compound & space group & functional & average Sc Bader charge [e] & average Ni Bader charge [e] & average N Bader charge [e] \\
\hline
Sc3NiN & Cmcm & r2SCAN & 1.42 & -2.27 & -2.00 \\